DFT results

crystal; space group; system; functional; remark; result
Ba5Sr4Mg(101) slab; P4/mmm, #123; thickness t = 12.9 Å; PBEsol; -; density of states within about 0.2 eV of the Fermi level 1.634 states/eV per atom
In3Al2P5; C2/m, #12; -; OFR2; -; density of states within about 0.2 eV of the Fermi level 0.456 states/eV per atom
CaMnFeSi2; I-4m2; (100) surface, 7.7 Å film; optB86b-vdW; -; "density of states within about 0.2 eV of the Fermi level 0.719 states/eV per atom; largest spin moment on one atom 2.918 μB"
Zr2AlSi2(010) slab; C2/c, #15; thickness t = 7.8 Å; HSE06; -; density of states within about 0.2 eV of the Fermi level 0.386 states/eV per atom
Ti2WNi(110) slab; P4/mmm, #123; thickness t = 4.4 Å; r²SCAN; doubtful; density of states within about 0.2 eV of the Fermi level 1.173 states/eV per atom
Pt2AuZn3; P4/mmm; (110) surface, 6.0 Å film; r²SCAN; -; density of states within about 0.2 eV of the Fermi level 0.360 states/eV per atom
Y4Rh2Au; R-3m; (10-11) surface, 8.2 Å film; PBEsol; -; density of states within about 0.2 eV of the Fermi level 0.930 states/eV per atom
Y2IrSi(010) slab; Amm2, #38; thickness t = 10.3 Å; r²SCAN; -; density of states within about 0.2 eV of the Fermi level 0.747 states/eV per atom
NbV2C; Cmcm, #63; -; HSE06; -; density of states within about 0.2 eV of the Fermi level 0.304 states/eV per atom
HfNb2VN4(11-20) slab; P3m1, #156; thickness t = 7.4 Å; PBEsol; -; "density of states within about 0.2 eV of the Fermi level 0.593 states/eV per atom; spin polarisation near the Fermi level -7.87 %; largest spin moment on one atom 0.859 μB"
indium(11-20) slab; P63/m, #176; thickness t = 8.8 Å; BLYP; doubtful; density of states within about 0.2 eV of the Fermi level 0.450 states/eV per atom
Sc5Sb4S(100) slab; I4/mmm, #139; thickness t = 8.1 Å; optB88-vdW; -; density of states within about 0.2 eV of the Fermi level 0.492 states/eV per atom
ScVB4; -; thin (11-20)-oriented layer, ~8 Å thick, outermost Sc replaced by Lu; MS1; -; density of states within about 0.2 eV of the Fermi level 0.308 states/eV per atom
Ru3RhPt2(11-20) slab; P3m1, #156; thickness t = 6.8 Å; r2SCAN+D3(BJ); -; density of states within about 0.2 eV of the Fermi level 1.338 states/eV per atom
IrGa2(10-10) slab; P-62m, #189; thickness t = 18.4 Å; PBEsol; -; density of states within about 0.2 eV of the Fermi level 0.375 states/eV per atom
NpRh2Ge2; I4/mmm; (100) surface, 6.1 Å film; LDA; -; "density of states within about 0.2 eV of the Fermi level 2.422 states/eV per atom; spin polarisation near the Fermi level 77.37 %; largest spin moment on one atom 3.876 μB"
RhPdNiAl; F-43m; (110) surface, 4.2 Å film; r²SCAN; -; "density of states within about 0.2 eV of the Fermi level 0.797 states/eV per atom; spin polarisation near the Fermi level -51.10 %; largest spin moment on one atom 1.023 μB"
NbSi; P213, #198; -; optB88-vdW; -; density of states within about 0.2 eV of the Fermi level 0.543 states/eV per atom
PdAuBi6(11-20) slab; R-3, #148; thickness t = 3.5 Å; r²SCAN; doubtful; density of states within about 0.2 eV of the Fermi level 0.651 states/eV per atom
DyRuAsO(100) slab; P4/nmm, #129; thickness t = 4.0 Å; PBEsol; -; "density of states within about 0.2 eV of the Fermi level 1.915 states/eV per atom; spin polarisation near the Fermi level -81.15 %"
Ca3YZr2N6; -; (010) film, about 10 Å thick ({11-20} on the underlying hexagonal axes), with Mg for the outermost Ca; GAM; -; density of states within about 0.2 eV of the Fermi level 0.680 states/eV per atom
MoCo5(10-10) slab; P-62m, #189; thickness t = 3.8 Å; r2SCAN+rVV10; -; "density of states within about 0.2 eV of the Fermi level 1.054 states/eV per atom; spin polarisation near the Fermi level -24.46 %; largest spin moment on one atom 2.057 μB"
ZrAu2; -; thin (110)-oriented layer, roughly 10 angstroms thick; WC; -; density of states within about 0.2 eV of the Fermi level 0.501 states/eV per atom
rutile-type palladium(II) fluoride(001) slab; -; thickness t = 3.5 Å; PBEsol; -; density of states within about 0.2 eV of the Fermi level 0.518 states/eV per atom